Simulation summary

| formula | symmetry | case | method | remark | result |
|---|---|---|---|---|---|
| an N vacancy near the interface of SiO2 on Si3N4 (model 2) | - | 2.2 Å into the amorphous Si3N4 from interface 2, at a site bonded to 3 Si | HISS | one site in one model; the glass itself may hold the carrier; the defect moves or rebonds away from this site; the same calculation in HSE06 missed its lab check | E(-1/-3) − EV, with EV of amorphous Si3N4 4.93 eV |
| Si(110) with a full monolayer of H, one bound to each top Si atom | - | O atom (in HO4Ru; bonded to Ru, and to Si of the surface; O-Ru 1.99 Å, O-surface Si 1.63 Å) of reacted RuO4 (split into HO3Ru (with H from the slab, on Si) and O (on Si)), θ = 0.80 nm⁻² | PBEsol ΔSCF on r²SCAN+rVV10 geometries | its lab check passed, but had no case like this; other products may be lower | O 1s core-level binding energy (CLBE, from the surface's pre-adsorption vacuum level, aligned to one measured peak) 533.94 eV |
| cleavage of AlClI2* into AlI2* and Cl* on the Al/Cu-terminated (101) surface of θ-phase CuAl2 | - | - | rev-vdW-DF2 | this method puts whole depositions too far uphill | energy change of the surface reaction, each species adsorbed on its own 0.11 eV |
| amorphous In-Zn oxide (In:Zn = 1:2) | - | O atom (bonded to 3 In and 1 Zn; 3.52 Å from the defect) at an O vacancy (charge 0; the missing O was bonded to 2 In and 2 Zn; nearest metals In at 1.5 Å, Zn at 1.9 Å, Zn at 2.4 Å, In at 2.5 Å and Zn at 2.9 Å) | r²SCAN | not checked against measurements; a learned potential made the glass; includes a lasting rearrangement of the glass; with the core hole its sign may differ | initial-state O 1s core-level binding energy shift relative to the O average in the defect-free film 0.18 eV; O 1s binding energy shift without final-state effects, relative to the same atom in the absence of the defect 0.28 eV |
| gaseous Sc(SMe)3 | - | name: tris(methanethiolato)scandium | G0W0@ωB97X-D3(BJ)//ωB97X-D3(BJ) | not checked against measurements | ionization energy of occupied level 13, counted from the highest, degenerate levels grouped 24.5 eV; ionization energy of occupied level 14, counted from the highest, degenerate levels grouped 38.8 eV |
| amorphous In-Zn mixed oxide with a molar In-to-Zn ratio of 1:3 | - | O atom (bonded to 1 In and 3 Zn at 1.96 to 2.41 Å), no defects, quench #6 | HSE06 on r²SCAN geometries | such values missed their lab check; a learned potential made the glass | ¹⁷O quadrupole coupling constant (C_Q) -4.07 MHz |
| Ti2AlN | P63/mmc | Ir migration by the vacancy mechanism, on Al's site, paired with a vacancy of Al | PBEsol on r²SCAN geometries | the same calculation in r2SCAN missed its lab check; diffusion in real samples may be far faster | activation energy for diffusion including the vacancy formation energy relative to bulk aluminum 4.06 eV |
| RuO4 adsorbed on bare GaAs(110) | - | coverage 0.74 per nm², intact | r²SCAN+rVV10 | partly dissociated, with a bond stretched by over 18%; a bond of the surface opens | surface deformation energy 2.35 eV; E(adsorbate in adsorbed geometry) − E(relaxed free adsorbate) 5.06 eV; interaction energy between the deformed adsorbate and the deformed surface -10.05 eV; nonlocal correlation contribution to the adsorption energy (dispersion) -0.40 eV; ΔZPE_ads 0.01 eV; largest harmonic wavenumber of the adsorbed species 995 cm-1 |